When the (10-10) surface of Mg2Ag3In [P-3m1] (12.2 Å film) is calculated with vdW-DF-cx, the electron work function is 3.5 eV. We ran PBEsol on the cubic TiW3 (110) surface [Fm-3m] (11.1 Å film) and found that its electron work function is 4.8 eV. We ran BEEF-vdW on the cubic MgRuCoSi (110) surface [F-43m] (6.2 Å film) and found that its electron work function is 4.4 eV. We ran PBEsol on the cubic GaAlGe (110) surface [F-43m] (4.4 Å film) and found that its electron work function is 4.3 eV. We ran HSE06 on a (10-10) film of CaHgSn (about 8 Å thick) and found that its electron work function is 4.1 eV. When the tetragonal HfVGe (100) surface [P4/nmm] (14.6 Å film) is calculated with PBEsol, the electron work function is 4.2 eV. We ran r²SCAN on the hexagonal ScAl2 (11-20) surface [P6/mmm] (13.4 Å film) and found that its electron work function is 4.4 eV. We ran PBEsol on a thin (110)-oriented layer of Sc3BC3 (about 12 Å thick (on the ordered crystal's own axes), with Hf for the outermost Sc) and found that its electron work function is 3.7 eV. When the orthorhombic MnFe2Co8Ni (010) surface [Cmm2] (15.7 Å film) is calculated with PBEsol, the electron work function is 4.8 eV. When the tetragonal Ti2IrGe2 (100) surface [P4/mnc] (12.8 Å film) is calculated with r2SCAN+SOC, the electron work function is 4.0 eV. When the orthorhombic TaAlB (100) surface [Cmcm] (9.9 Å film) is calculated with r2SCAN+SOC, the electron work function is 4.5 eV. When a thin (001)-oriented layer of In2Se (about 9 Å thick, with Li for the outermost In) is calculated with r²SCAN, the electron work function is 2.5 eV.